Calculated properties

Within r2SCAN+D4, As(Se) in Cd₈SeTe₇ in No. 156 (1/4 substitution) (remark: doubtful: it includes the strain energy of another functional's geometry) is found to have a substitution energy of 2.1 eV.
Ti₂CuAl in No. 11 was studied in r²SCAN, where its density of states within about 0.2 eV of the Fermi level equals 0.690 states/eV per atom.